{"compound": "bare C54-TiSi2(001)", "system": "reaction Hf(OtBu)4 → Hf(OtBu)3* + OtBu* (Hf(OtBu)4 = tetrakis(tert-butoxo)hafnium), 1.57 nm² cell", "method": "rev-vdW-DF2//r²SCAN+rVV10", "remark": "r2SCAN+rVV10 missed its lab check on barriers; the saddle may be that of another motion; the slab has a lower form", "activation barrier relative to the adsorbed state [eV]": 0.69, "energy of the transition state with respect to the separated reactants [eV]": -2.51}
{"compound": "hexagonal Nb1 Si2(11-21) slab", "space_group": "No. 181", "system": "outer planes as cut: NbSi/Si/NbSi2/NbSi at depths of 0.0/0.1/0.4/0.8 Å", "method": "r²SCAN+rVV10//rev-vdW-DF2", "remark": "not checked against measurements", "γ_surf [J m-2]": 2.28}
{"compound": "(110)-oriented silicon in which every top surface atom carries one H atom", "system": "etch step (*Si)(*SiH)SiF2 + HCl(g) → (*Si)SiClF2 + *SiH2 (HCl breaking the Si-Si chain bond; once the site has reacted with 1 HF), simulation cell of 1.25 nm²", "method": "transition-state theory on HSE06-D3(BJ)//r²SCAN+rVV10 with a ωB97M-V cluster correction", "remark": "r2SCAN+rVV10 missed its lab check on barriers", "decadic logarithm of the barrier-crossing frequency per vacant site in s⁻¹ from the gas at 1 Torr and 25 °C": -20.7, "decadic logarithm of the barrier-crossing frequency per vacant site in s⁻¹ from the gas at 1 Torr and 250 °C": -10.6, "decadic logarithm of the barrier-crossing frequency per vacant site in s⁻¹ from the gas at 1 Torr and 600 °C": -5.1, "log10 of the rate constant in s⁻¹ for reaction from the adsorbed state at 25 °C": -14.3, "log10 of the rate constant in s⁻¹ for reaction from the adsorbed state at 250 °C": -3.1}
{"compound": "the reaction CH3N(C)CHCN(CH2)CH3* → CH3N(C)CHCN(CH)CH3* + H* on Co(0001)", "method": "harmonic transition-state theory on RPBE//rev-vdW-DF2", "log10 of the forward rate constant in s⁻¹ at 200 °C": 8.4, "log10 of the forward rate constant in s⁻¹ at 300 °C": 9.3, "log10 of the forward rate constant in s⁻¹ at 400 °C": 9.9, "lg(k_rev/s⁻¹) at 300 °C, site-normalised, unit coverages": 5.7}